ordered In0.25Al0.75P [P-43m, cubic], Ta_i center, alloy with ordered site occupancies by DD-RSH-CAM (remark: a lower state may be missing; a charge may not be stable; this method missed its lab check) → most positive stable charge 4 e
a single In adatom on bare NiAl(110) by rev-vdW-DF2 (remark: the same calculation in r2SCAN+rVV10 missed its lab check on barriers) → hopping barrier along the easiest diffusion direction 0.015 eV, second-lowest directional hopping barrier for surface diffusion 0.312 eV
α-cristobalite SiO2(101) with 4.9 single silanols per nm², reaction O-H* + O-SiH2(NEt2)* → (O)2SiH2* + HNEt2 (later ligand exchange; following O-H* + SiH2(NEt2)2 → O-SiH2(NEt2)* + HNEt2; the grafted Si is bonded to one O of the surface), 1.63 nm² cell by HSE06-D3(BJ)//r2SCAN+rVV10 with a CCSD(T) cluster correction (remark: r2SCAN+rVV10 missed its lab check on barriers) → activation energy Ea 0.65 eV, reverse energy barrier starting from an intermediate 0.97 eV
CoSi2 [Fm-3m, cubic], one excess B atom, having replaced one Co by kick-out, that Co pushed off its site by RPBE (remark: not checked against measurements; probably only metastable against splitting into two defects) → defect formation energy relative to the lowest-energy B site at the Co-rich limit where a native defect becomes spontaneous 0.51 eV, defect formation energy relative to the lowest-energy B site at the Si-rich limit where a native defect becomes spontaneous 1.42 eV, defect formation energy relative to the lowest-energy B site, with chemical potentials halfway between their extremes 0.96 eV
amorphous In-Ga-Zn oxide (In:Ga:Zn = 1:3:2), hydroxyl's O at interstitial H (charge +1) by LAK with a full core hole on r2SCAN geometries (remark: such values missed their lab check; a learned potential made the glass; some sites include a lasting rearrangement of the glass) → centroid of the O K-edge X-ray absorption spectrum from 528 to 548 eV, broadened by 1 eV, aligned to the experimental peak of ZnO and averaged over the 6 O sites coordinated by 1 In and 1 Ga 539.43 eV, mean O K-edge centroid energy for O bonded to 1 In, 1 Ga and 1 Zn (4 sites, 528–548 eV window, 1 eV broadening, calibrated against the experimental ZnO peak) 539.26 eV, centroid of the O K-edge X-ray absorption spectrum from 528 to 548 eV, broadened by 1 eV, aligned to the experimental peak of ZnO and averaged over the 3 O sites coordinated by 1 In and 1 Zn 539.14 eV, centroid of the O K-edge X-ray absorption spectrum from 528 to 548 eV, broadened by 1 eV, aligned to the experimental peak of ZnO and averaged over the 5 O sites coordinated by 1 In and 2 Zn 539.30 eV, chemical shift of the O K-edge NEXAFS onset from the same atom's defect-free value, mean across 35 sites 1.89 eV, O K-edge absorption onset shift relative to the same atom without the defect, minimum over 35 sites 1.23 eV
elementary step cyclo[CH2CH2CH2CH2CHCH]* → cyclo[CH2CH2CH2CHCHCH]* + H* on the Ir(100) surface by optB88-vdW//rev-vdW-DF2 (remark: not checked against measurements) → surface reaction energy ΔE, each adsorbate in its own cell -0.53 eV
amorphous oxide with a metal composition of In:Ga:Zn = 3:2:1, H on metal at an O vacancy holding two H (charge +2) by LAK on r2SCAN geometries (remark: such values missed their lab check, which had only other elements; a learned potential made the glass) → ²H C_Q magnitude (mean of 8 sites) 0.066 MHz, lowest absolute value of C_Q(²H) across 8 sites 0.021 MHz, ²H nuclear quadrupole coupling constant C_Q (absolute value, maximum over 8 sites) 0.094 MHz, 1σ width of the distribution of ²H quadrupolar coupling (C_Q) magnitudes over 8 sites 0.021 MHz
wurtzite ZnO(0001) film sandwiched between C-terminated TiC(111) electrodes under short-circuit conditions, single-domain film of 8 cation layers, sharp interfaces, rocksalt TiC electrodes strained to the film lattice by r2SCAN+rVV10 (remark: this method missed its lab check; the electrode is strained by up to 5.7%; an electrode reconstructed; sensitive to the k-mesh; a band edge is near the Fermi level in r2SCAN+rVV10, so carriers may spill into the film; includes any change in the interface's bonding) → electron barrier change ΔΦn upon polarization switching (away from the electrode minus toward it) -0.86 eV, effective screening length of the metal–ferroelectric interface -0.043 angstrom
gas-phase abstraction Co(acac)2 + Cl → Co(CH3C(O)CHC(CH2)O)(acac) + HCl, acac: acetylacetonate by transition-state theory with Eckart tunneling on PBE0-D3(BJ)//ωB97X-D3(BJ) (remark: not checked against measurements) → base-10 logarithm of the limiting high-pressure rate constant k∞ in cm³ molecule⁻¹ s⁻¹ at 100 °C -9.4, base-10 logarithm of the limiting high-pressure rate constant k∞ in cm³ molecule⁻¹ s⁻¹ at 200 °C -9.4, base-10 logarithm of the limiting high-pressure rate constant k∞ in cm³ molecule⁻¹ s⁻¹ at 300 °C -9.4, base-10 logarithm of the limiting high-pressure rate constant k∞ in cm³ molecule⁻¹ s⁻¹ at 400 °C -9.4
the aqueous cleavage of the Si-H bond of SiH(OH)2-H by OH⁻, 3 further explicit waters, etchant at 1 mol/L, associative path by ωB97M-V/SMD//B3LYP-D4 (remark: this method missed its lab check) → electronic energy of the pre-reaction complex with respect to the separated reactants -78.9 kJ mol⁻¹, TS1 electronic energy relative to the free reactants (Si-O bond forms) -33.1 kJ mol⁻¹, relative electronic energy of the first intermediate (adduct, separated reactants = 0) -69.5 kJ mol⁻¹, Eel(TS2, Si–H cleavage) − Eel(separated reactants) -25.4 kJ mol⁻¹, INT2 electronic energy relative to infinitely separated reactants (bond broken, new substituent on the central atom) -59.9 kJ mol⁻¹, relative electronic energy of TS3 (H transfer, separated reactants set to zero) -50.1 kJ mol⁻¹
β-phase Si3N4 (0001) surface functionalized with NH2 at 6.0 groups/nm² and NH at 6.0 groups/nm², etch step (*N)2(*NH)SiH + H2O(g) → (*N)2SiH(OH)···*NH2 (H2O adding across the Si-N back bond (to *NH)), cell area 1.50 nm² by RPBE//r2SCAN+rVV10 (remark: not checked against measurements) → ΔE_ads prior to reaction (< 0 when bound) -0.14 eV
reaction in water in which H2O2, acting with the F⁻ anion, oxidizes the Ge–Si bond of GeH(SiH3)(OH)-SiH3 (a molecular model of SiGe), 1 mol dm⁻³ preassociated etchant, 3 further water molecules treated explicitly, oxidation in more than one elementary step by r2SCAN-D4/SMD//B3LYP-D4 (remark: this method missed its lab check; ωB97M-V's barriers for Ge and SiGe are far above those from measured etch rates) → maximum Gibbs energy rise from the reactants or any minimum to a later transition state at 25 °C 57.4 kJ mol⁻¹, lg(k/s⁻¹) per bond from Eyring theory at 25 °C and c(preassociated etchant) = 1 mol/L 2.7
Ni(111) with 1.2 I per nm² on its terrace, etch step *Ni + *I → NiI(g) (the Ni is an adatom, and takes I from the terrace), 0.83 nm² cell by transition-state theory on rev-vdW-DF2//r2SCAN+rVV10 (remark: not checked against measurements; the products lie above the transition state) → log10 of the barrier-crossing rate constant in s⁻¹ at 25 °C 10.6, log10 of the barrier-crossing rate constant in s⁻¹ at 250 °C 11.4, log10 of the barrier-crossing rate constant in s⁻¹ at 600 °C 11.8
AlClI3* dissociating to AlClI2* + I* on Al/Cu-terminated θ-CuAl2(101) by r2SCAN+rVV10//rev-vdW-DF2 (remark: this method puts whole depositions too far uphill) → surface reaction energy ΔE, each adsorbate in its own cell -1.17 eV
near-interfacial V_O defect with one N atom added, a-HfO2 on a-SiO2, model #2, z = 1.0 Å into amorphous HfO2, with z = 0 at interface 1 by HISS (remark: one site in one model; a metastable level in HSE06; includes a wider rearrangement of the stack; the same calculation in HSE06 missed its lab check) → E(+3/+2) − EV, with EV of amorphous HfO2 2.23 eV
amorphous oxide with a metal composition of In:Ga:Zn = 2:1:2, In atom (bonded to 5 O; 2.85 Å from the defect) at interstitial H (charge -1; as a hydroxyl; nearest metals Zn at 2.6 Å, In at 2.6 Å, In at 2.9 Å, In at 2.9 Å and In at 3.0 Å) by DFT (r2SCAN) (remark: such values missed their lab check, which had only other elements; a learned potential made the glass; it may ionize in a larger cell; metals trap two of the electrons, and in HSE06 such forms are almost never as stable as charge +1) → C_Q(¹¹⁵In) 187 MHz, EFG asymmetry parameter η 0.42
Si0.5Ge0.5(100) with OH and H coadsorbed at the Si and Ge sites, respectively, of every dimer, on alternate sides of the row, C atom (in C5H2F6O2; bonded to O and 2 C, and to Ge of the surface) of reacted hexafluoroacetylacetone (enol) (inserted into a surface Ge-Si bond), adsorbate coverage of 0.82 per nm² by HSE06 ΔSCF on r2SCAN+rVV10 geometries (remark: its lab check passed, but had no case like this; one random arrangement of the alloy; other products may be lower) → C 1s BE (vs. E_vac of the adsorbate-free surface, one-point calibration to experiment) 291.29 eV
amorphous oxide with a metal composition of In:Ga:Zn = 2:3:1, Ga atom (bonded to 5 O; 3.75 Å from the defect) at an O vacancy (charge 0; the missing O was bonded to 2 In, 1 Ga and 1 Zn; nearest metals Zn at 1.4 Å, In at 1.8 Å, In at 2.3 Å, Ga at 2.7 Å and Ga at 3.8 Å) by LAK on r2SCAN geometries (remark: such values missed their lab check; a learned potential made the glass) → gallium-71 quadrupolar coupling C_Q -12.3 MHz
the reaction Si3H8* → SiH3SiH2SiH2* + H* on Si-terminated IrSi(011) (axes b < a < c) precovered with 5.1 F per nm², 1.57 nm² cell by rev-vdW-DF2 (remark: not checked against measurements; an adsorbed state may be short-lived; it may split as it lands) → surface reaction energy ΔE, each adsorbate in its own cell -1.41 eV
2H-MoSe2 (P63/mmc) with Cl on 6.25% of the Se sites (2.0×10²¹ cm⁻³), bulk layered crystal, periodic array of neutral dopants, at the undoped r2SCAN+rVV10 lattice, site symmetry 3m, no spin-orbit coupling by HSE06 on r2SCAN+rVV10 geometries (remark: not checked against measurements; another form is close in energy, and other methods may prefer it; unreliable, as the coarse k-mesh may polarize the carriers falsely; its carriers are neither clearly free nor bound) → Ev(minority spin) − Ev(majority spin) 0.129 eV
wurtzite GaN [P63mc, hexagonal], Fe_Ga–Al_Ga pair, charge 0, spin 5/2, about C1 symmetry, nucleus: Ga with 4 N at 1.94 to 1.96 Å, 3.17 Å from the atom with the most spin by hybrid DFT (HSE06) (remark: the isotropic part lacks core polarization) → ⁶⁹Ga A-tensor eigenvalue of least magnitude 4.81 MHz, intermediate-magnitude principal value of the ⁶⁹Ga hyperfine tensor 5.54 MHz, largest-magnitude principal value of the ⁶⁹Ga hyperfine tensor 7.99 MHz
δ-ZnCl2(100) surface, ligand transfer Cl* + Sn(acac)2 → acac* + SnCl(acac), which hands acac to a top Zn atom (originally bonded to 4 Cl), 1.82 nm² supercell by ωB97M-V//r2SCAN+rVV10 (remark: not checked against measurements) → ΔE_ads before reaction (negative if bound) -0.77 eV, ΔE from separated reactants to adsorbed products, prior to desorption 0.30 eV, reaction energy ΔE = E(separated products) − E(separated reactants), lowest-energy surface structure found -0.18 eV
HCOOH* dissociation into CHOH* + O* on the Rh(111) surface at an acac coverage of 1.3 nm⁻², 1.57 nm² cell, acac: acetylacetonate by rev-vdW-DF2 (remark: this method missed its lab check on clean surfaces' barriers; the barrier may be too high, as the path starts above the reactants' lowest state) → forward activation barrier from the adsorbed reactant 1.03 eV, reverse reaction barrier with respect to separately adsorbed products 1.03 eV
MgO [Fm-3m], Hg on Mg's site, net spin 0 μB at charge 0 and 1 μB at charge -1 by DFT (r2SCAN) (remark: such values missed their lab check) → Franck–Condon relaxation energy in charge state 0 after a vertical transition from charge state -1 1.22 eV, Huang-Rhys parameter for charge state 0, from the relaxed geometry of charge state -1 16, 1D effective phonon energy ħΩ, charge 0, 0/-1 CCD 70 meV, Franck–Condon relaxation energy in charge state -1 after a vertical transition from charge state 0 1.10 eV, Huang-Rhys parameter for charge state -1, from the relaxed geometry of charge state 0 15, 1D effective phonon energy ħΩ, charge -1, 0/-1 CCD 67 meV